With transition-state theory on ωB97M-V//r²SCAN+rVV10, we obtain for tetrakis(dimethylamido)hafnium adsorbed on a full inhibitor layer of CF3COOH (bound by CF3COOH + OH* → C2O2F3* + H2O; 4.2 per nm²), less one molecule per cell, on amorphous HfO$_2$ surface with an OH density of 6.7 nm⁻² (1.19 nm² periodic slab, gas held at 10 Pa) (remark: not checked against measurements; one patch of a glass that a learned potential made; with estimated vibrations) a log10 of the equilibrium fractional coverage by the intact molecule, ignoring reactions (250 °C) of -6.3. Calculations on the etch step *RuOF + *F → RuOF2(g) (the Ru is an adatom, and takes F from the terrace) on Ru(0001) with 1.0×10¹⁴ cm⁻² F adsorbed on the terrace (1.01 nm² surface cell) with RPBE//r²SCAN+rVV10 (remark: not checked against measurements; its electronic state is in doubt) yield a reaction energy (to the adsorbed products, before desorption) of 0.25 eV. With r²SCAN, we obtain for a Zn atom (bonded to 5 O; 3.54 Å from the defect) at interstitial H (charge +1; as a hydroxyl; nearest metals Ga at 2.3 Å, Ga at 2.5 Å, Zn at 2.7 Å, Ga at 3.3 Å and In at 3.3 Å) in amorphous multicomponent oxide with In, Ga and Zn cations in a mole ratio of 2:1:2 (remark: such values missed their lab check; a learned potential made the glass; includes a lasting rearrangement of the glass) a quadrupole coupling C_Q of ⁶⁷Zn of -24.7 MHz and a field-gradient asymmetry η of 0.88. With r²SCAN+rVV10, we obtain for wurtzite GaN with 2.08% Li and 4.17% Si on the cation sublattice (zero stress, one Ga$_{45}$Si$_2$LiN$_{48}$ special quasirandom structure (SQS)) a density of 5.981 g/cm³, an effective polar phonon frequency (perpendicular to c) of 557 cm-1 and an effective polar phonon frequency (along c) of 533 cm-1. Calculations on ZrO$_2$:Co (3.12 cat%) in the monoclinic P21/c phase with compensating V_O on 1.56% of sites (zero stress, one Zr$_{31}$CoO$_{63}$ special quasirandom structure (SQS)) with HSE (remark: not checked against measurements) yield a shortest edge of the pseudocubic cell of 5.153 Å, a middle edge of the pseudocubic cell of 5.190 Å and a longest edge of the pseudocubic cell of 5.320 Å. With HSE06//r²SCAN+rVV10, we obtain for structurally rearranged OH-functionalized amorphous InGaZnO$_4$ that has adsorbed 5.2 HCl molecules per square nanometer (1.16 nm² surface cell) (remark: a rebuilt layer, which a real surface needn't reach; one patch of a glass that a learned potential made) a shift of the vacuum level from the unmodified surface (against the potential deep in the slab) of 1.62 eV. With PBEsol ΔSCF on HSE06 geometries, we obtain for an O atom (bonded to 2 Si at 1.59 to 1.63 Å with an angle of 132°; 4.3 Å from the defect's centre; 0.9 Å into the amorphous SiO2 from the interface) at an O vacancy (charge -1; spin moment 1 μB; 2.7 Å into the amorphous SiO2 from the interface) in a stack of SiO$_2$ on the Si$_3$N$_4$ substrate (remark: atoms' shifts narrowly missed their lab check; one small model of the interface) an initial-state part of the O 1s shift (relative to the mean line inside the amorphous SiO2 without the defect) of -0.80 eV and a final-state (screening) part of the O 1s shift (relative to the mean line inside the amorphous SiO2 without the defect) of -0.34 eV. Calculations on the reaction Hf(MeCp)2Me(OMe) → Hf(MeCp)2(OMe)* + Me* (Hf(MeCp)2Me(OMe) = methoxo(methyl)bis(methylcyclopentadienyl)hafnium) at a full inhibitor layer of butanethiol (bound by BuSH → C4H9S* + ½ H2; 6.1 per nm²) on clean (111) facet of Cu (1.48 nm² periodic slab, gas held at 10 Pa) with transition-state theory on optB88-vdW//r²SCAN+rVV10 (remark: not checked against measurements; a surface atom is drawn up, over an unknown barrier; from a constrained structure, not a true saddle; with estimated vibrations) yield a log10 of the rate constant of the reaction from the adsorbed state in s⁻¹ (250 °C) of -14.8. Calculations on YZnSn (P63/mmc) (r2SCAN structure) with r²SCAN yield a ballistic conductance per area (across the (0001) plane) of 0.0937 ×10¹⁵ S/m², a ballistic conductance per area (across the (10-10) plane) of 0.147 ×10¹⁵ S/m², a ballistic conductance per area (across the (11-20) plane) of 0.147 ×10¹⁵ S/m² and a ballistic conductance per area (across the (10-11) plane) of 0.146 ×10¹⁵ S/m². With harmonic transition-state theory on rev-vdW-DF2, we obtain for the decomposition of surface-bound Ta(C$_2$H$_5$)Br$_4$ to surface-bound TaBr$_4$ and C$_2$H$_5$ on aluminum-terminated Al$_3$Ta(110) (remark: this method missed its lab check on barriers; the barrier may be too low, as DFT didn't follow the whole path) a log10 of the forward rate constant in s⁻¹ (200 °C) of 11.0, a log10 of the forward rate constant in s⁻¹ (300 °C) of 11.3, a log10 of the forward rate constant in s⁻¹ (400 °C) of 11.6 and a log10 of the backward rate constant in s⁻¹ (300 °C, per site at unit coverages) of 1.0. With rev-vdW-DF2//r²SCAN+rVV10, we obtain for H2 adsorbed on a full inhibitor layer of ethanol (bound by EtOH → C2H5O* + ½ H2; 6.7 per nm²) on clean TiN(100) (1.78 nm² supercell) (remark: r2SCAN+rVV10 missed its lab check on layers' densities and losses) a molecular adsorption energy (negative if bound) of 0.04 eV. Calculations on gaseous CH3C(CH3)NCCH (at 10 Pa with 100 Pa N$_2$ as the bath gas) with unimolecular rate theory on CCSD(T)//PBE0-D3(BJ) (remark: the same calculation in ωB97M-V missed its lab check on main-group rates; faster routes may be missing) yield a log10 of an upper bound on the total one-step unimolecular decomposition rate in s⁻¹ (100 °C) of -34.6, a log10 of an upper bound on the total one-step unimolecular decomposition rate in s⁻¹ (200 °C) of -23.6, a log10 of an upper bound on the total one-step unimolecular decomposition rate in s⁻¹ (300 °C) of -16.3, a log10 of an upper bound on the total one-step unimolecular decomposition rate in s⁻¹ (400 °C) of -11.1 and a temperature at which an upper bound on the total one-step unimolecular decomposition rate reaches 0.01 s⁻¹ of 690 °C. With PBEsol ΔSCF on r²SCAN+rVV10 geometries, we obtain for a surface Al atom (bonded to 3 O, and to Cl of the adsorbate; 0.3 Å above the adsorbate-free surface's top heavy atom) beside intact adsorbed SiMe3Cl on clean (0001) face of Al$_2$O$_3$ in the alpha phase (coverage 0.73 × 10¹⁴ cm⁻²) (remark: its lab check passed, but had no case like this; at best metastable, as a reacted form is lower) a core-level Al 2p3/2 binding-energy shift (relative to the substrate's own line) of 0.05 eV. With rev-vdW-DF2, we obtain for CH$_3$CH$_2$I adsorbed on the W(110) surface a shortest bond from adsorbate I to surface W of 2.83 Å, a C-H bond length within the adsorbate of 1.10 Å, a C-C bond length within the adsorbate of 1.50 Å and a C-I bond length within the adsorbate of 2.29 Å. With r²SCAN, we obtain for an O atom (bonded to 2 In and 1 Ga; 3.71 Å from the defect) at an O vacancy holding one H (charge +1; as H on metal; the missing O was bonded to 3 In and 1 Ga; nearest metals In at 2.1 Å, Ga at 2.1 Å, In at 2.4 Å, In at 2.6 Å and In at 3.3 Å) in amorphous indium gallium oxide with an atomic In:Ga ratio of 2:1 (remark: not checked against measurements; a learned potential made the glass; without the cell's charged background, about 0.2 eV higher per unit of positive charge; with the core hole its sign may differ) an initial-state O 1s binding-energy shift (relative to its element's mean in the defect-free film) of -0.32 eV and an initial-state O 1s binding-energy shift (relative to the same atom without the defect) of 0.27 eV. With HSE06-D3(BJ)//r²SCAN+rVV10, we obtain for the reaction BH3(g) → BH2* + H* (dissociative adsorption; BH2 goes to the As atom and H to the Si atom) at the two atoms of one dimer (bare Si and bare As) on clean Si(001)-2×1 (2.36 nm² cell) (remark: r2SCAN+rVV10 missed its lab check on barriers; a barrierless path may exist; a higher saddle may lie on the way; its electronic state is in doubt; other bonds change too; the saddle may be that of another motion) a reverse barrier of 0.77 eV.